Simulation summary

Within PET-OMat-S (machine-learned potential), monoclinic Cd6S4SeTe in Cm, monoclinic is found to have a lowest optical phonon at the zone centre (negative if imaginary) of 27.06 cm⁻¹.

tetragonal Zr4N2O5 in I4cm, tetragonal was studied in HISS, where its lowest optical phonon at the zone centre (negative if imaginary) equals 142.7 cm⁻¹.

Within SevenNet-0 (machine-learned potential), monoclinic InTaP2O8 in C2/m, monoclinic is found to have a lowest optical phonon at the zone centre (negative if imaginary) of -52.02 cm⁻¹.

hexagonal CaMg6Lu in P-6m2, hexagonal was studied in MACE-MPA-0 (machine-learned potential), where its lowest optical phonon at the zone centre (negative if imaginary) equals 50.12 cm⁻¹.

tetragonal Co4InSn2Sb in I4/mmm, tetragonal was studied in r²SCAN, where its lowest optical phonon at the zone centre (negative if imaginary) equals -113.3 cm⁻¹.

Within r2SCAN+D3(BJ), C2H6N10O2 in P-1 (at 6 GPa) is found to have a lowest optical phonon at the zone centre (negative if imaginary) of 68.69 cm⁻¹.

Within PET-OMAD-S (machine-learned potential), orthorhombic Cu3In2Ag in Amm2, orthorhombic is found to have a lowest optical phonon at the zone centre (negative if imaginary) of -52.07 cm⁻¹.

tetragonal V3Ag2 in I4/mmm, tetragonal was studied in GGA-PBEsol, where its lowest optical phonon at the zone centre (negative if imaginary) equals 102.7 cm⁻¹.

cubic Ti7GaN2 in Fm-3m, cubic was studied in MACE-MPA-0 (machine-learned potential), where its lowest optical phonon at the zone centre (negative if imaginary) equals 75.42 cm⁻¹.

tetragonal Sr3TiSnO7 in I4mm, tetragonal was studied in rigid-ion Morse (force field), where its lowest optical phonon at the zone centre (negative if imaginary) equals 78.73 cm⁻¹.

C7H12Cl6N6O6 in C2 (at 3 GPa) was studied in PET-OMat-S+D3(BJ) (machine-learned potential), where its lowest optical phonon at the zone centre (negative if imaginary) equals 47.42 cm⁻¹.

cubic CsKNaYCl6 in F-43m, cubic was studied in GGA-PBEsol (remark: doubtful), where its lowest optical phonon at the zone centre (negative if imaginary) equals -50.38 cm⁻¹.

Within GGA-PBEsol, tetragonal Ca2OPo in P4/nmm, tetragonal is found to have a lowest optical phonon at the zone centre (negative if imaginary) of 44.53 cm⁻¹, a mean electronic relative permittivity of 6.728 and a long-wavelength refractive index (mean over directions) of 2.594.

hexagonal ZrNbGaC in P-6m2, hexagonal was studied in GGA-PBEsol, where its lowest optical phonon at the zone centre (negative if imaginary) equals 76.69 cm⁻¹.

Within PET-OMat-S (machine-learned potential), rhombohedral HfTi3WC5 in R3m, rhombohedral is found to have a lowest optical phonon at the zone centre (negative if imaginary) of 74.22 cm⁻¹.

orthorhombic PdAu5Ag4 in Cmmm, orthorhombic was studied in GGA-PBEsol, where its lowest optical phonon at the zone centre (negative if imaginary) equals 55.22 cm⁻¹.

Within PET-MAD-S 1.6 (machine-learned potential), AgBi2S3F in P21/m is found to have a lowest optical phonon at the zone centre (negative if imaginary) of 15.13 cm⁻¹.

monoclinic CaCd2S3 in C2/m, monoclinic was studied in PET-OMat-S (machine-learned potential), where its lowest optical phonon at the zone centre (negative if imaginary) equals 63.03 cm⁻¹.

monoclinic Bi2SbS2 in C2/m, monoclinic was studied in MACE-MPA-0 (machine-learned potential), where its lowest optical phonon at the zone centre (negative if imaginary) equals 31.80 cm⁻¹.

Within PET-OMat-S (machine-learned potential), tetragonal Co2Pd2Cu in I4mm, tetragonal is found to have a lowest optical phonon at the zone centre (negative if imaginary) of 97.92 cm⁻¹.

Within EAM (force field), tetragonal Ta2Co9Ni in P4/mmm, tetragonal is found to have a lowest optical phonon at the zone centre (negative if imaginary) of 85.75 cm⁻¹.

CBrN in P4/nmm (at 1 GPa) was studied in vdW-DF3-opt1, where its lowest optical phonon at the zone centre (negative if imaginary) equals 78.46 cm⁻¹.

Within PET-OMat-S (machine-learned potential), monoclinic CsTlIn2ICl3 in Pm, monoclinic (remark: doubtful: it relaxed to a cell whose proportions differ from the given one's by over 8%) is found to have a lowest optical phonon at the zone centre (negative if imaginary) of 17.41 cm⁻¹.

Within GGA-PBEsol, trigonal Nb3TiGe2Sn2 in P3m1, trigonal is found to have a lowest optical phonon at the zone centre (negative if imaginary) of 90.12 cm⁻¹.

Within EAM (force field), WCu4 in R-3m is found to have a lowest optical phonon at the zone centre (negative if imaginary) of 39.96 cm⁻¹.

Ge3Sn2S3Te2 in Cm was studied in PET-OMAD-S (machine-learned potential), where its lowest optical phonon at the zone centre (negative if imaginary) equals 40.28 cm⁻¹.

Ti8Cr in I4/mmm was studied in PET-OMat-S (machine-learned potential), where its lowest optical phonon at the zone centre (negative if imaginary) equals -76.15 cm⁻¹.

Within GGA-PBEsol, tetragonal Sc2FeAl4Sn2 in I4/mmm, tetragonal is found to have a lowest optical phonon at the zone centre (negative if imaginary) of 64.68 cm⁻¹.

Within MACE-MPA-0 (machine-learned potential), C15 ZrCo2 in Fd-3m (+1.5% biaxial strain in the (001) plane, other dimensions held) is found to have a lowest optical phonon at the zone centre (negative if imaginary) of 99.57 cm⁻¹.

Within LDA, cubic Ba2SrMoO6 in Fm-3m, cubic is found to have a lowest optical phonon at the zone centre (negative if imaginary) of -151.8 cm⁻¹.

orthorhombic Hg2CdO3 in Cmc21, orthorhombic was studied in SevenNet-l3i5 (machine-learned potential), where its lowest optical phonon at the zone centre (negative if imaginary) equals 36.63 cm⁻¹.

monoclinic C3H6S in P21/c, monoclinic (external pressure of 3 GPa) was studied in rVV10, where its lowest optical phonon at the zone centre (negative if imaginary) equals 52.91 cm⁻¹.